Calculated properties

a mean-field microkinetic model on rev-vdW-DF2 (worse than guessing on published processes) predicts that thermal ALD of TiSi2 on Si/Ti-terminated C54-TiSi2(131) (axes a < b < c) from TiCpCl3, then Si2Cl6, then H2 (doses: 10 Pa for 2 s then 100 Pa for 10 s then 100 Pa for 10 s, with 5 s purges) (remark: this model missed its lab check; the model has no sink for the precursor's carbon, so any that stays limits growth; no growth of TiSi2, with solid SiC favoured; that may be false, as this functional puts deposition too far uphill) has a net Si growth per cycle (300 °C) of 0.00 atoms/nm² and a net Ti growth per cycle (300 °C) of 0.00 atoms/nm².